First-principles data

r2SCAN+rVV10 predicts that Ti2SnS6 (P-3m1) has a harmonic mean of the directional hole effective masses of 0.267 m_0. r²SCAN gives Ba2SiO4 (P21/m) (-1.2% isotropic strain within the (100) plane) (remark: doubtful: two programs disagree under PBEsol) a harmonic mean of the directional hole effective masses of 6.117 m_0. v2-sregTM gives InZn2PN4 (I-4) (remark: doubtful) a harmonic mean of the directional hole effective masses of 1.007 m_0. r2SCAN+D4 predicts that C20H18 (C2) has a harmonic mean of the directional hole effective masses of 3.160 m_0. r²SCAN predicts that Zn2P2O7 (P21/c) (remark: doubtful) has a harmonic mean of the directional hole effective masses of 1.418 m_0. PBEsol gives lead cadmium zinc selenide (PbCd2ZnSe4) (P1) a harmonic mean of the directional hole effective masses of 0.534 m_0 and an energy difference ΔE with respect to the Pm arrangement having 62% dissimilar-atom pairs of -14.04 meV atom⁻¹. r²SCAN gives NaGaGeO4 (I-4) a harmonic mean of the directional hole effective masses of 2.662 m_0. optB88-vdW gives C6H4BrNO3 (P21/c) (at 2 GPa) (remark: doubtful) a harmonic mean of the directional hole effective masses of 1.319 m_0. r2SCAN+D3(BJ) gives C4H5N3O5 (P-1) (at 2 gigapascals) (remark: doubtful) a harmonic mean of the directional hole effective masses of 2.950 m_0. TASK gives copper mercury aluminum telluride (CuHgAlTe3) (Cm) a harmonic mean of the directional hole effective masses of 0.273 m_0. r2SCAN+D3(BJ)-ATM predicts that C2N2O6S2 (C2/c) (at 3 gigapascals) (remark: doubtful) has a harmonic mean of the directional hole effective masses of 6.208 m_0. PBEsol+D3(BJ) gives C4O2Se4 (P21/c) ((010) in-plane biaxial strain of +1.5%, no out-of-plane cell relaxation) a harmonic mean of the directional hole effective masses of 4.629 m_0. PBEsol gives lead gallium niobium oxide (Pb4GaNbO8) (Cmmm) (at 2 gigapascals) a harmonic mean of the directional hole effective masses of 0.419 m_0. rVV10 gives C4H4Br2HgN2 (C2/c) (remark: doubtful) a harmonic mean of the directional hole effective masses of 0.851 m_0. rev-vdW-DF2 predicts that MgAl2S4 (R-3m) has a harmonic mean of the directional hole effective masses of 0.931 m_0, an arithmetic mean of the Voigt and Reuss shear moduli of 22.56 GPa, a Hill-averaged Young's modulus of 57.44 GPa, an elastic constant C11 of 108.6 GPa and an elastic constant C12 of 40.74 GPa. r2SCAN+rVV10 gives hafnium zirconium platinum selenide (HfZrPtSe6) (Cm) a harmonic mean of the directional hole effective masses of 0.487 m_0, an arithmetic mean of the Voigt and Reuss shear moduli of 20.88 GPa, a Hill-averaged Young's modulus of 52.07 GPa and a VRH Poisson's ratio of 0.247.